clean Ir(111) surface, surface Ir atom (bonded to H and 9 Ir, and to Si of the adsorbate; 0.2 Å above the adsorbate-free surface's top heavy atom) beside reacted SiH(NMe2)3 (split into C6H18N3Si (on Ir) and H (on Ir)), coverage 0.98 per nm² by RPBE ΔSCF on r²SCAN+rVV10 geometries (remark: its lab check passed, but had no case like this; other products may be lower) => core-level Ir 4f7/2 binding energy (from the Fermi level, calibrated to one measured line) 60.54 eV, core-level Ir 4f7/2 binding-energy shift (relative to the substrate's own line) -0.27 eV